Calculated properties

According to scalar-relativistic LDA, an isolated neutral Pd–Tl atom pair (lowest-energy electronic solution found, head-on encounter, energy as ECM) (remark: not checked against measurements) has a distance of closest approach (at 1000 eV) of 0.753 Å and a distance of closest approach (at 3000 eV) of 0.554 Å.
According to LAK on r2SCAN geometries, a Ga atom (neighbours O at 1.80, 1.81, 1.87 and 1.91 Å; nearest metal Zn at 2.81 Å; 4.84 Å from the defect) at an O vacancy holding one H (charge 0; as H on metal; the missing O was bonded to 1 In, 1 Ga and 1 Zn; nearest metals Zn at 2.1 Å, Ga at 2.2 Å, In at 2.3 Å, Zn at 2.8 Å and In at 3.0 Å) in amorphous InGaZnO4 of low density (5.24 g/cm³) (remark: not checked against measurements; a learned potential made the glass; the isotropic part lacks core polarization; this form is never the stable one in HSE06) has an isotropic ⁶⁹Ga hyperfine coupling of 52.7 MHz, a principal ⁶⁹Ga hyperfine value (smallest in size) of 49.2 MHz, a principal ⁶⁹Ga hyperfine value (middle in size) of 49.5 MHz and a principal ⁶⁹Ga hyperfine value (largest in size) of 59.3 MHz.
According to ωB97M-V//ωB97X-D3(BJ), gas-phase bond cleavage in SiHCl3⁻ yielding SiHCl2 + Cl⁻ (remark: not checked against measurements) has a dissociation energy at 0 K of 1.62 eV.
According to PBEsol, substitutional Cu on Ru sites at the RuAl(110)/3C-SiC(111) interface (Si-terminated SiC) (Γ = 1/1.64 atoms/nm², 13:20 interface supercell, twisted by 16.1°, SiC lattice strained 0.8% and -1.3%) (remark: the same calculation in r2SCAN missed its lab check; an idealized interface, with no sites tried inside the SiC; includes a transfer of charge that parted faces wouldn't have) has a Rice-Wang change in the work of separation per solute atom (negative if embrittling) (solute on the SiC fracture surface) of 1.12 eV.
According to PBE0-D3(BJ)//ωB97X-D3(BJ), the gas-phase dissociative electron attachment e⁻ + MoOCl(OtBu) → MoO(OtBu)⁻ + Cl (remark: not checked against measurements) has a thermochemical threshold energy at 0 K of 3.54 eV.
According to ωB97M-V//ωB97X-D3(BJ), the gas-phase dissociation Si(iPr)F2 → Si(iPr)F + F (remark: not checked against measurements) has a bond dissociation energy at 0 K of 5.07 eV.
At the CCSD(T)//ωB97X-D3(BJ) level, the gas-phase dissociation SnCl2I2 → SnClI2 + Cl (remark: not checked against measurements) shows a bond dissociation energy at 0 K of 3.46 eV.
According to CCSD(T)//ωB97X-D3(BJ), the gas-phase ion-pair formation e⁻ + GeH3(NHMe) → GeH2(NHMe)⁺ + H⁻ + e⁻ (remark: not checked against measurements) has a thermochemical threshold energy at 0 K of 9.26 eV.
According to LAK on r2SCAN geometries, an In atom (neighbours O at 2.09, 2.10, 2.13, 2.15, 2.42 and 2.51 Å; nearest metal Ga at 3.09 Å; 2.32 Å from the defect) at an O vacancy (charge +1; the missing O was bonded to 2 In and 2 Ga; nearest metals In at 2.1 Å, Ga at 2.3 Å, In at 2.3 Å, Ga at 2.4 Å and In at 3.0 Å) in amorphous multicomponent oxide with In, Ga and Zn cations in a mole ratio of 3:2:1 (remark: not checked against measurements; a learned potential made the glass; it may ionize in a larger cell; the isotropic part lacks core polarization; this form is never the stable one in HSE06) has an isotropic ¹¹⁵In hyperfine coupling of 126 MHz, a principal ¹¹⁵In hyperfine value (smallest in size) of 125 MHz, a principal ¹¹⁵In hyperfine value (middle in size) of 126 MHz and a principal ¹¹⁵In hyperfine value (largest in size) of 128 MHz.
At the r2SCAN+rVV10 level, the band of the Ge-B stretch of BH2 bonded to two Ge (mixed with the skeletal bend at Ge bonded to B, Ge and two Si; the lower in wavenumber of 2 such; one mode per cell) at the reacting site after the step BH3(g) + H* → BH2* + H2(g) (at a surface Ge atom next to Ge) on H-covered Si(001)-2×1 (2.4 nm² cell) (remark: the product may have lower forms) shows a harmonic wavenumber of 351 cm-1 and a harmonic wavenumber with D in place of H of 327 cm-1.
At the optB88-vdW//rev-vdW-DF2 level, MoN(CO)* dissociation to Mo(CO)* and N* on β-Mo2N(001) (Mo/N termination) (remark: this method puts whole depositions too far uphill) shows a reaction energy (each species adsorbed separately) of 0.16 eV.
According to r2SCAN-D4/SMD//B3LYP-D4 with no outer waters, the aqueous conversion of [Hf(C2O4)(OH)2(H2O)3] (pentagonal bipyramidal, singlet, ligand bound by 2 carboxyl O) to [Hf(C2O4)(OH)2(H2O)4] (dodecahedral, singlet, ligand bound by 2 carboxyl O) (balanced by liquid water; ligand, in any protonation state: oxalate) (remark: not checked against measurements) has a standard Gibbs energy change at 25 °C of 27.7 kJ/mol.
At the B3LYP-D4/C-PCM with no outer waters level, [Hf(C2O4)(OH)4]²⁻(aq) (distorted octahedral, singlet, ligand bound by 2 carboxyl O; ligand, in any protonation state: oxalate) shows a shortest bond length from Hf to the ligand's carboxyl O of 2.234 Å, a longest bond length from Hf to the ligand's carboxyl O of 2.267 Å, a shortest bond length from Hf to hydroxide of 2.030 Å and a longest bond length from Hf to hydroxide of 2.075 Å.
At the harmonic transition-state theory on optB88-vdW//rev-vdW-DF2 level, Al(C2H5)(ad) + H(ad) → Al(ad) + C2H6(ad) on Al/Ni-terminated NiAl(110) (remark: the same calculation in rev-vdW-DF2 missed its lab check on barriers) shows a log10 of the forward rate constant in s⁻¹ (200 °C, per site at unit coverages) of -5.3, a log10 of the forward rate constant in s⁻¹ (300 °C, per site at unit coverages) of -2.1, a log10 of the forward rate constant in s⁻¹ (400 °C, per site at unit coverages) of 0.1 and a log10 of the backward rate constant in s⁻¹ (300 °C, per site at unit coverages) of 1.8.
According to ωB97M-V//ωB97X-D3(BJ), the gas-phase oxidative addition RhCp + SiH2Cl2 → RhH(SiHCl2)Cp (remark: this method missed its lab check on transition metals' reaction enthalpies) has a reaction enthalpy at 298 K of -203.0 kJ/mol, a Gibbs energy of reaction at 100 °C and 1 bar of -138.5 kJ/mol, a Gibbs energy of reaction at 200 °C and 1 bar of -120.6 kJ/mol, a Gibbs energy of reaction at 300 °C and 1 bar of -102.7 kJ/mol and a Gibbs energy of reaction at 400 °C and 1 bar of -84.9 kJ/mol.
At the r2SCAN+rVV10 level, ZrO2:Ge (Pca2₁, Ge on 6.25% of cation sites) ((001) film, -2% biaxial strain, one Zr30Ge2O64 SQS) (remark: not checked against measurements) shows a lattice constant a of 5.190 Å, a lattice constant b of 4.941 Å and a lattice constant c of 5.133 Å.
According to r2SCAN + a Boltzmann size-effect model, D022 Pd3Ta (I4/mmm) ((110) single crystal, transport along [1-11], fully diffuse surface scattering (p = 0)) (remark: not checked against measurements; its bulk resistivity comes from a calculation that missed its lab check) has a thin-film resistivity at 295 K (5 nm thick) of 29.7 μΩ cm, a thin-film resistivity at 295 K (10 nm thick) of 20.8 μΩ cm and a thin-film resistivity at 295 K (20 nm thick) of 15.9 μΩ cm.
According to rev-vdW-DF2//r2SCAN+rVV10, a full inhibitor layer of acetic acid (bound by AcOH + OH* → C2H3O2* + H2O) on native cobalt oxide, modelled as wurtzite CoO(0001) with 5.7 bridging OH/nm² (1.40 nm² supercell, coverage of 5.7 molecules/nm²) (remark: r2SCAN+rVV10 missed its lab check on layers' densities and losses; this method nearly closes the oxide's gap) has a mean reaction energy per molecule of -0.91 eV and a reaction energy of putting back the most weakly held molecule of -0.87 eV.
At the PBEsol level, wurtzite GaN alloyed with Dy at 25% of the cation sites (no applied stress, one SQS realization with cell contents Ga36Dy12N48) (remark: not checked against measurements) shows an electromechanical coupling kt² of 7.3 %.
At the r2SCAN + Boltzmann transport with a constant mean free path level, MgHg (Pm-3m) (r2SCAN structure) (remark: this method missed its lab check; the mean Hall coefficient's sign depends on the scattering that is assumed; the bands' parts of the mean Hall coefficient nearly cancel, so unequal scattering could change even its sign) shows an ordinary weak-field Hall coefficient at 295 K (negative if electron-like) of -0.219 ×10⁻¹⁰ m³/C.
According to transition-state theory on r2SCAN+rVV10, the reaction O-H* + MoCl5 → O-MoCl4* + HCl at a full inhibitor layer of butanethiol (bound by BuSH + OH* → C4H9S* + H2O; 4.1 per nm²), less one molecule per cell, on a-WO3 surface (4.1 OH nm⁻²) representing the native oxide of tungsten (1.46 nm² periodic slab, gas held at 10 Pa) (remark: not checked against measurements; a structure isn't fully relaxed; from a constrained structure, not a true saddle; one patch of a glass that a learned potential made; the constraint may raise the top; the true top may be higher; with estimated vibrations) has a log10 of the net rate per site in s⁻¹, ignoring competing reactions (250 °C) of -4.6, a log10 of the net rate per site in s⁻¹, ignoring competing reactions (400 °C) of -3.6 and a log10 of the net rate per site in s⁻¹, ignoring competing reactions (550 °C) of -3.0.
At the r2SCAN+rVV10 level, the reaction O-H* + Hf(NMe2)4 → O-Hf(NMe2)3* + HNMe2 (Hf(NMe2)4 = tetrakis(dimethylamido)hafnium) at a full inhibitor layer of trimethoxy(propyl)silane (bound by Si(nPr)(OMe)3 + H* → SiC5H13O2* + CH4O; 2.8 per nm²) on amorphous SiO2 with 4.1 OH/nm² (slab cell with a surface area of 1.45 nm²) (remark: not checked against measurements; one patch of a glass that a learned potential made; the slab has a lower form) shows a reaction energy (from the separated reactants to the separated products) of 0.33 eV.
According to LAK on r2SCAN geometries, P63mc ZnO containing 1.2×10²¹ cm⁻³ of Be_Zn substitutional defects (2.78% of Zn sites) (neutral dopants in a periodic supercell, undoped r2SCAN lattice parameters, without SOC) (remark: not checked against measurements) has a number of free carriers per dopant in the host's bands of 0.00.
According to r2SCAN on r2SCAN+rVV10 geometries, intact adsorbed BCl3 on β-Si3N4(0001) with 6.0 NH2 and 6.0 NH per nm² (coverage 0.67 per nm²) has a shift of the vacuum level by the adsorbate (relative to the adsorbate-free surface) of 1.29 eV.
At the HSE06 on r2SCAN geometries level, an In atom (bonded to 6 O; 2.63 Å from the defect) at interstitial H (charge +1; as a hydroxyl; nearest metals Ga at 2.4 Å, Ga at 2.5 Å, In at 2.6 Å, In at 2.9 Å and In at 3.1 Å) in amorphous indium gallium oxide with an atomic In:Ga ratio of 1:2 (remark: such values missed their lab check, which had only other elements; a learned potential made the glass) shows a quadrupole coupling C_Q of ¹¹⁵In of 220 MHz.
According to r2SCAN+rVV10, the etch step *Al + *NH2 + HF(g) → *Al-F + NH3(g) (HF turning NH2 into NH3) on AlN(0001) face with θ_NH2 = 3/4 and θ_NH3 = 1/4 on the topmost Al sites (1.00 nm² slab model) (remark: the polar slab has an unscreened field) has a length of the new Al-F bond in the product of 1.72 Å.
At the transition-state theory on ωB97M-V//PBE0-D3(BJ) level, the gas-phase reaction Ir(thd)(C2H4)2 + H2 → IrH(C2H4)2 + Hthd (thd: 2,2,6,6-tetramethyl-3,5-heptanedionato) (remark: not checked against measurements; the saddle lies below the separated products; oxidative addition wasn't searched) shows a log10 of the rate per molecule in s⁻¹ under 100 Pa of the co-reactant (200 °C) of -9.1, a log10 of the rate per molecule in s⁻¹ under 100 Pa of the co-reactant (300 °C) of -6.7 and a log10 of the rate per molecule in s⁻¹ under 100 Pa of the co-reactant (400 °C) of -5.0.
At the r2SCAN with semicore states level, an In atom (bonded to 6 O at 2.03 to 2.22 Å) in amorphous multicomponent oxide with In, Ga and Zn cations in a mole ratio of 2:1:1 (defect-free quenched configuration #3) (remark: such values missed their lab check, which had only other elements; a learned potential made the glass) shows a quadrupole coupling C_Q of ¹¹⁵In of -116 MHz.
According to HSE06-D3(BJ)//r2SCAN+rVV10, the reaction H* + H* → H2(g) (recombinative desorption) at two bonded surface atoms (Ga-H and N-H) on otherwise clean Al0.25Ga0.75N(10-10) (1.29 nm² cell) (remark: not checked against measurements; one random arrangement of the alloy) has a reaction energy (to the separated products) of 2.05 eV, a reaction energy (to the adsorbed products, before desorption) of 1.85 eV and a desorption energy of the gaseous product of 0.19 eV.
At the PBEsol on HSE06 geometries level, the O_As–v_Ga complex in AsGa (charge -1, spin 1/2, about Cs symmetry, nucleus: As with 4 Ga at 2.45 to 2.47 Å, 4.16 Å from the atom with the most spin, mean of 2 alike, the higher in isotropic coupling's size of 2 such) (remark: rough, as it's sensitive to the k-mesh) shows a quadrupole coupling eQVzz/h of ⁷⁵As of -6.26 MHz.
According to r²SCAN, C_As in CuAu-I ordered As2GaIn (P-4m2) (In and Ga in alternate (001) planes (the real alloy is mostly random), charge -1, C2v symmetry, local vibrational mode: the 2nd highest of 3) has an isotope shift of the harmonic wavenumber (¹³C in place of ¹²C at the defect's C) of -19.8 cm-1.
At the HSE06 + one-dimensional multiphonon theory level, Fe_Hf in monoclinic HfO2 (total magnetic moment 4 μB for q = 0 and 5 μB for q = -1) (remark: the spin is unsure; the host also self-traps holes; from an extrapolated curve; near or past the s-wave limit, so it only shows fast capture; such values missed their lab check badly, and real capture can be far faster) shows a direct multiphonon capture cross-section at 300 K (hole capture at charge -1) of 3.1e-14 cm², a direct multiphonon capture cross-section at 150 K (hole capture at charge -1) of 6.9e-14 cm², a direct multiphonon capture cross-section at 450 K (hole capture at charge -1) of 1.9e-14 cm², a direct multiphonon capture coefficient at 300 K (hole capture at charge -1) of 2.1e-07 cm³/s and an activation energy of the capture cross-section near 300 K (hole capture at charge -1) of -0.03 eV.